First-principles data

Calculations on the decomposition of surface-bound N₂O to surface-bound N₂ and O on Ru(0001) with 2.0 coadsorbed CH₂CHCHCH₂ per nm² (1.02 nm² cell) with RPBE//rev-vdW-DF2 (remark: the clean surface's value is doubtful) yield an energy of the transition state less that on the clean surface, both relative to the gas of -0.06 eV.
With r2SCAN meta-GGA, we obtain for tetragonal (P42/nmc) ZrO₂:Nd with Nd at a cation-site fraction of 6.25% and compensating V_O at an O-site fraction of 1.56% (clamped to the polar phase's (111) plane at 0% biaxial strain, in its own lowest orientation, one quasi-random Zr30Nd2O63 cell) (remark: the same calculation in r2SCAN+rVV10 missed its lab check; the tetragonal cell is distorted, and is tetragonal only on average) an energy relative to the polar Pca21 film of 3.7 meV per formula unit.
Calculations on the Pt impurity on the (100) surface of copper [Fm3̄m, cubic] (unreconstructed, with the step along [011], on the vicinal (9 -1 1) surface with terraces 11.4 Å wide, one Pt per 7.6 Å of step, relative to Pt in place of a top-layer Cu atom in the terrace's middle) with r2SCAN+rVV10 on rescaled PBEsol geometries (remark: not checked against measurements) yield a site energy (in place of a step-edge Cu atom) of 0.03 eV, a site energy (in place of a top-layer Cu atom at the step's foot) of -0.24 eV, a site energy (attached to the step as an adatom, with the extra Cu atom at the bulk's energy) of 0.60 eV and a site energy (as an adatom on the terrace, with the extra Cu atom at the bulk's energy) of 1.16 eV.
Calculations on ZrH₃Cl + H₂ → ZrH₄ + HCl (gas-phase protonolysis) with collision-limit rate theory on CCSD(T)//ωB97X-D3(BJ) (remark: the same calculation in ωB97M-V missed its lab check on rates; no saddle was found, and the real rate may be far lower) yield a log10 of an upper bound on the rate constant in cm³ molecule⁻¹ s⁻¹ (100 °C, high-pressure limit) of -39.3, a log10 of an upper bound on the rate constant in cm³ molecule⁻¹ s⁻¹ (200 °C, high-pressure limit) of -32.8, a log10 of an upper bound on the rate constant in cm³ molecule⁻¹ s⁻¹ (300 °C, high-pressure limit) of -28.7 and a log10 of an upper bound on the rate constant in cm³ molecule⁻¹ s⁻¹ (400 °C, high-pressure limit) of -25.7.